r²SCAN gives Ca6CBi2 in P-3m1 a ΔE_f of -0.58 eV/atom. r2SCAN+rVV10 predicts that SnCaRb2Te4 in I-42m has a ΔE_f of -1.09 eV/atom. Experiment gives CuBiTe2 (phase not stated) a formation enthalpy of -61.3 kJ/mol (298 K, EMF). HSE06 predicts that CuBiTe2 in P3m1 has a ΔE_f of -0.22 eV/atom. r²SCAN gives CoCaO3 in Imma a ΔE_f of -1.95 eV/atom. r²SCAN gives NbTiCrO6 in P3 a ΔE_f of -2.88 eV/atom. r²SCAN gives Be2HgTe3 in Fdd2 a ΔE_f of -0.34 eV/atom. r²SCAN gives W4Li2O8I3Br7 in P-1 a ΔE_f of -1.50 eV/atom. r²SCAN gives Cd2YNaS4 in P-3m1 a ΔE_f of -1.44 eV/atom. r²SCAN gives TiMgCu2S4 in I-4 a ΔE_f of -1.06 eV/atom. r2SCAN+U gives Ag4Mn3O8 in R32 a ΔE_f of -1.22 eV/atom. r2SCAN+U predicts that W2SrO6 in Pbcn has a ΔE_f of -2.48 eV/atom. r²SCAN gives AuMnLi in P4/nmm a ΔE_f of -0.33 eV/atom.